Calculated properties

PBEsol ΔSCF on r2SCAN+rVV10 geometries run on (101) surface of α-cristobalite SiO2 with a single-silanol density of 4.9 nm⁻², C atom (in C2H7AlN; bonded to 3 H and C) of the adsorbed product of the step O-AlEt2* + NH3 → O-AlEt(NH2)* + C2H6 (earlier: AlEt3 monomer binds at O-H and loses Et as C2H6), θ = 0.61 nm⁻² (remark: not checked against measurements; the product may have lower forms) finished: ΔBE(C 1s) vs. C bonded to 3 H and C in AlEt3(g) = -0.61 eV